First-principles data

VO2 [P21/c], using the HfO2 cell parameters by PBEsol => D(E) averaged from about 0.4 eV below to about 0.4 eV above EF 0.447 states/eV per atom, spin polarisation in the vicinity of the Fermi level 82.41 %